Calculated properties

compound & space group & case & functional & remark & integrated spin magnetization in the atom's Voronoi volume [electrons] & l = 0 projected spin population in the atom's PAW sphere [electrons] & PAW-sphere p spin population of the atom [electrons] & d contribution to the site's PAW-sphere spin magnetisation [electrons] \\
\hline
diamond cubic Si & #227 & interstitial Re atom, charge -1, spin 1, about Td symmetry, nucleus: Si with 4 Si at 2.35 to 2.36 Å, 4.49 Å from the atom with the most spin, mean of 12 alike & DFT-HSE06 & sensitive to the k-mesh & 0.011 & 0.003 & 0.001 & 0.001 \\